[DFT-r2SCAN] In2AgNiPd (space group P3m1, no. 156), at p = 8 GPa: length of lattice vector a = 4.278 Å, c = 5.360 Å, crystal density = 9.824 g/cc, average nearest-neighbor distance = 2.599 Å, shortest bond length from Ag to its first coordination sphere = 2.679 Å, longest Ag–X distance (X = first-shell neighbor) = 2.931 Å
[DFT-r2SCAN] AuNb (space group P4/mmm, no. 123): length of lattice vector a = 2.883 Å, c = 4.185 Å, crystal density = 13.84 g/cc, average nearest-neighbor distance = 2.883 Å, average distance from Nb to its 12 nearest neighbors = 2.908 Å
[DFT-PBEsol] ZnAu2CdBa (space group F222, no. 22): length of lattice vector a = 6.221 Å, lattice constant b = 6.229 Å, c = 12.15 Å, crystal density = 10.01 g/cc, average nearest-neighbor distance = 2.876 Å, average distance from Zn to its 8 nearest neighbors = 2.927 Å
[DFT-r2SCAN] Ti4CN (space group I-4m2, no. 119): length of lattice vector a = 4.180 Å, c = 8.900 Å, crystal density = 4.646 g/cc, average nearest-neighbor distance = 2.073 Å
[DFT-r2SCAN] Cu3AgNi (space group Imm2, no. 44), (001)-plane biaxial strain: -3%: length of lattice vector a = 2.623 Å, lattice constant b = 3.201 Å, c = 14.65 Å, crystal density = 9.647 g/cc, average nearest-neighbor distance = 2.479 Å, shortest bond length from Ag to its first coordination sphere = 2.623 Å
[DFT-r2SCAN] InAl4PAs4 (space group R3m): length of lattice vector a = 4.042 Å, c = 49.63 Å, crystal density = 3.927 g/cc, average nearest-neighbor distance = 2.447 Å, shortest bond length from Al to its first coordination sphere = 2.375 Å, longest Al–X distance (X = first-shell neighbor) = 2.470 Å
[DFT-PBEsol] In (space group Cmcm, no. 63) (remark: doubtful: the k-mesh, or the interpolation on it, may be too coarse): length of lattice vector a = 3.535 Å, lattice constant b = 5.522 Å, c = 5.280 Å
[DFT-r2SCAN] RhMo2Nb3 (space group P4/mmm, no. 123): length of lattice vector a = 3.220 Å, c = 9.534 Å, crystal density = 9.634 g/cc, average nearest-neighbor distance = 2.756 Å, average distance from Nb to its 14 nearest neighbors = 2.961 Å
[DFT-r2SCAN] Sr2Ag2PSb (space group Amm2): length of lattice vector a = 8.482 Å, lattice constant b = 4.615 Å, c = 7.991 Å, crystal density = 5.772 g/cc, average nearest-neighbor distance = 2.889 Å, average distance from Ag to its 3 nearest neighbors = 2.664 Å
[DFT-r2SCAN] InZnScLu (space group I4/mmm, no. 139), (110)-plane biaxial strain: -1.5%: length of lattice vector a = 4.930 Å, c = 13.97 Å, crystal density = 7.831 g/cc, average nearest-neighbor distance = 2.974 Å, shortest bond length from In to its first coordination sphere = 3.082 Å, longest In–X distance (X = first-shell neighbor) = 3.544 Å
[DFT-r2SCAN] Cu2AgSbTe4 (space group I-42m, no. 121): length of lattice vector a = 6.220 Å, c = 12.22 Å, crystal density = 6.091 g/cc, average nearest-neighbor distance = 2.625 Å, shortest bond length from Te to its first coordination sphere = 2.567 Å, longest Te–X distance (X = first-shell neighbor) = 2.819 Å
[DFT-r2SCAN] AuNi4Hf (space group F-43m, no. 216): length of lattice vector a = 6.749 Å, crystal density = 13.18 g/cc, average nearest-neighbor distance = 2.518 Å